DFT results

r2SCAN+rVV10 gives the reaction OMe* → O* + CH3* (ligand's decomposition on a metal; following MeOH → OMe* + H) on clean Ir(111) (surface supercell of 1.02 nm²) a transition-state Bader charge of the reacting C atom of 0.06 e and a transition-state Bader charge of the reacting O atom of -0.82 e.